DFT results

DFT (PBEsol) gives neutral Ga on the Lu site in AuCu3-type Ga₃Lu (32 atoms/cell) a D(E) averaged from about 0.4 eV below to about 0.4 eV above EF of 0.345 states/eV per atom.
DFT (PBE) predicts that Heusler Co₂MnGe (remark: doubtful: the average over energy may be far from the value at the Fermi level itself, and can even change the other way) has a spin polarisation near the Fermi level of 69.28 %.
DFT (PBEsol) gives ZnHg₂S₃ (Imm2, orthorhombic) a computed VBM–CBM gap of 0.00 eV.
DFT (PBEsol) gives a sheet of SnPS3 an electron affinity of 4.31 eV.
SevenNet-0 (machine-learned potential) gives ordered Hf₀.₅Zr₀.₅Al₃ (Cmcm, orthorhombic) an atomic volume of 17.3 Å^3/atom.
DFT-LDA gives the (0 0 1) BiCdS₂Cl surface (Pnma, orthorhombic) (6.3 Å thick layer) a γ_surf of 0.62 J m-2.
HSE06@PBE gives the (0 0 1) NaO₃Br surface (P2₁3, cubic) (13.3 Å thick layer) a computed minimum direct energy gap of 6.206 eV.
r2SCAN+rVV10 gives the (1 0 0) ordered PbTe₀.₂₅S₀.₂₅Se₀.₅ surface (I4/mmm, tetragonal) (9.2 Å thick layer) an ionisation energy of 4.26 eV.
PBE+D3(BJ) gives Cl substituting for Se (site 2 of 4) in 4Hc-TaSe2 (P63mc) (1 in 24) a lattice parameter a of 3.417 Å, a c lattice constant of 25.00 Å, an average distance from the impurity site to the 3 nearest atoms of 2.545 Å and a change in average atomic volume of 0.271 %.
rev-vdW-DF2 gives an ultrathin sheet of ordered SnS₀.₅Se₀.₅ (Amm2, orthorhombic) (1L nanosheet) (remark: doubtful) an ionisation energy of 4.50 eV.
PET-OMAD-S (machine-learned potential) predicts that ordered ScAl₀.₅Ga₁.₅ (R3̄m, rhombohedral) has an isotropic aggregate VS of 3.295 km s⁻¹ and an elastic-constant Debye temperature TD of 421.7 K.
WC predicts that Ga₂TlNaTe₄ (I422, tetragonal) has a formation energy per atom of -0.46 eV/atom.
DFT (PBEsol) predicts that the (1 1 0) WVTaSi₆ surface (I4mm, tetragonal) (6.8 Å thick layer) has a γ_surf of 2.42 J m-2.
DFT (PBE) gives MoW₂ (Fmmm, orthorhombic) a formation energy per atom of 0.00 eV/atom.
r2SCAN meta-GGA predicts that a Cl-for-S substitution (next to 1 Mo and 2 Ta) in ordered TaW₀.₅Mo₀.₅S₄ (Pmm2, orthorhombic) (12.5% Cl-doped) has a D(E) averaged from about 0.4 eV below to about 0.4 eV above EF of 0.214 states/eV per atom.
DFT-LDA predicts that Zr substituting for Ti (site 2 of 2) in WTi3C4 (R-3m) (1 in 12) has a D(E) averaged from about 0.4 eV below to about 0.4 eV above EF of 0.288 states/eV per atom.